{"compound": "InGaZnO4 (amorphous, quench rate = 270 K/ps)", "system": "O vacancy holding one H (charge 0; as H on metal; the missing O was bonded to 2 In and 2 Zn; nearest metals Zn at 1.9 Å, In at 2.0 Å, In at 2.5 Å, Zn at 2.8 Å and In at 3.5 Å)", "method": "HSE06", "remark": "not checked against measurements; a learned potential made the glass", "E(q) − [E(q+1) + E(q−1)]/2 (positive means charge state q is never stable) [eV]": 0.98}